Computed values

* TiN(111):NH (one NH in each N site of the next layer to grow), reaction N-H* + Hf(NEtMe)4 → N-Hf(NEtMe)3* + HNEtMe (Hf(NEtMe)4 = tetrakis(ethylmethylamido)hafnium), 1.47 nm² surface unit cell, gas-phase pressure of 10 Pa: transition-state theory on rev-vdW-DF2//r2SCAN+rVV10 (remark: this method missed its lab check on sticking probabilities; from a constrained structure, not a true saddle; with estimated vibrations) base-10 logarithm of the per-site net rate in s⁻¹ at 150 °C, assuming no competing reactions -12.3, base-10 logarithm of the per-site net rate in s⁻¹ at 250 °C, assuming no competing reactions -11.4, base-10 logarithm of the per-site net rate in s⁻¹ at 350 °C, assuming no competing reactions -10.7, base-10 logarithm of the per-site net rate in s⁻¹ at 450 °C, assuming no competing reactions -10.2
* amorphous HfO2 with 6.7 F per nm², reaction MoO2Cl2 → MoO2Cl* + Cl* at a full inhibitor layer of (dimethylamino)trimethylsilane (bound by SiMe3(NMe2) + F* → C2H6N* + SiC3H9F; 2.5 per nm²), 1.19 nm² cell, gas at 10 Pa: transition-state theory on rev-vdW-DF2//r2SCAN+rVV10 (remark: not checked against measurements; from a constrained structure, not a true saddle; one patch of a glass that a learned potential made; the product can fall back, so it assumes a further step that takes 1 s; the slab has a lower form; with estimated vibrations) base-10 logarithm of the per-site net rate in s⁻¹ at 250 °C, assuming no competing reactions -6.2, base-10 logarithm of the per-site net rate in s⁻¹ at 400 °C, assuming no competing reactions -7.8, base-10 logarithm of the per-site net rate in s⁻¹ at 550 °C, assuming no competing reactions -8.7
* a-SiO2 with an OH site density of 4.1 sites/nm², reaction O-H* + Ru(EtCp)2 → O-Ru(EtCp)* + EtCpH (Ru(EtCp)2 = bis(ethylcyclopentadienyl)ruthenium) at a full inhibitor layer of phenol (bound by phenol + OH* → C6H5O* + H2O; 4.1 per nm²), less one molecule per cell,, 1.45 nm² surface unit cell, gas-phase pressure of 10 Pa: transition-state theory on r2SCAN+rVV10 (remark: not checked against measurements; from a constrained structure, not a true saddle; one patch of a glass that a learned potential made; the final products' energy is unknown; the slab has a lower form; with estimated vibrations) base-10 logarithm of the per-site net rate in s⁻¹ at 150 °C, assuming no competing reactions -66.0, base-10 logarithm of the per-site net rate in s⁻¹ at 250 °C, assuming no competing reactions -54.0, base-10 logarithm of the per-site net rate in s⁻¹ at 350 °C, assuming no competing reactions -45.8
* bare Ru(0001) slab, reaction Ru(acac)2(CO)2 → Ru(acac)2(CO)* + CO* (Ru(acac)2(CO)2 = bis(acetylacetonato)dicarbonylruthenium) at a full inhibitor layer of bis(dimethylamino)dimethylsilane (bound by SiMe2(NMe2)2 → SiC6H17N2* + ½ H2; 1.9 per nm²), 1.57 nm² surface unit cell, gas-phase pressure of 10 Pa: transition-state theory on r2SCAN+rVV10 (remark: not checked against measurements; from a constrained structure, not a true saddle; the inhibitors move aside, over an unknown barrier; the top may be a constrained point on the way into the layer; the top may be too high; with estimated vibrations) base-10 logarithm of the per-site net rate in s⁻¹ at 150 °C, assuming no competing reactions -12.8, base-10 logarithm of the per-site net rate in s⁻¹ at 250 °C, assuming no competing reactions -11.0, base-10 logarithm of the per-site net rate in s⁻¹ at 350 °C, assuming no competing reactions -9.8
* bare Cu(111) slab, reaction Si(NCO)4 → Si(NCO)3* + NCO* at a full inhibitor layer of aniline (bound by aniline → C6H6N* + ½ H2; 5.4 per nm²), 1.48 nm² surface unit cell, gas-phase pressure of 10 Pa: transition-state theory on r2SCAN+rVV10 (remark: not checked against measurements; a surface atom is drawn up, over an unknown barrier; from a constrained structure, not a true saddle; its electronic state is in doubt; the final products' energy is unknown; with estimated vibrations) base-10 logarithm of the per-site net rate in s⁻¹ at 150 °C, assuming no competing reactions -38.6, base-10 logarithm of the per-site net rate in s⁻¹ at 250 °C, assuming no competing reactions -31.6, base-10 logarithm of the per-site net rate in s⁻¹ at 350 °C, assuming no competing reactions -26.9